Calculated properties

[B3LYP-D4/C-PCM with 12 explicit outer waters] aqueous species Ce(C2H6O7P2)(H2O)6⁺, capped square antiprismatic, doublet, ligand bound by 1 alcohol OH and 2 phosphoryl O, protonated at coordinated alcohol O and phosphoryl O ×2; ligand, in any protonation state: 1-hydroxyethane-1,1-diphosphonate: mean bond length from Ce to the ligand's phosphoryl O = 2.495 Å, mean bond length from Ce to the ligand's alcohol OH = 2.747 Å, mean bond length from Ce to water = 2.632 Å, number of hydrogen bonds donated to the outer waters = 14, number of hydrogen bonds accepted from the outer waters = 10